Simulation summary

We ran hybrid DFT (HSE06) on Cs3KAg2Sb2 [Pm] and found that its Sb-site bond length averaged over the 2 nearest neighbours is 2.707 angstrom.

We ran DFT (r2SCAN) on BeSnPSb [Cc] and found that its Sb-site bond length averaged over the 2 nearest neighbours is 2.477 angstrom.

We ran DFT (r2SCAN) on InSbS2 [C2/m] and found that its Sb-site bond length averaged over the 2 nearest neighbours is 2.719 angstrom.

We ran DFT (r2SCAN) on Ca3MgZn2N2Sb2 [Pm] and found that its Sb-site bond length averaged over the 2 nearest neighbours is 2.560 angstrom.